With an optimally tuned hybrid, we obtain for BC14NSi16 (Pmm2, No. 25) a computed energy gap of 1.88 eV. With strained cells' stresses (r2SCAN), we obtain for BrIZr (R3m, No. 160) (temperature: 900, bands: hse06, carriers: holes, doping: 19) a longitudinal elastic constant c_l (input to AMSET) of 42 GPa. With r2SCAN, from the optical spectrum, we obtain for Na7As (P4/mmm) a Drude plasma energy ħω_p of 2.89 eV. With DFT-r2SCAN, we obtain for Ca2MoO5 (C2) a κ_L along a at 300 K (BTE, r2SCAN) of 5.92 W m⁻¹ K⁻¹, a r2SCAN lattice thermal conductivity κ_L in the b direction at 300 K from the phonon Boltzmann equation of 3.86 W m⁻¹ K⁻¹, a κ_L,c(300 K) from DFT (r2SCAN) + phonon BTE of 6.18 W m⁻¹ K⁻¹, a r2SCAN BTE mean free path Λ_50 at 50% thermal conductivity accumulation at 300 K of 27.5 nm, an isotropic average of the lattice thermal conductivity tensor at 300 K without isotopic disorder (phonon Boltzmann equation, r2SCAN meta-GGA) of 4.97 W m⁻¹ K⁻¹ and a relative weight of four-phonon processes in the scattering of heat-conducting phonons at 300 K (r2SCAN Boltzmann transport) of 8.9 %.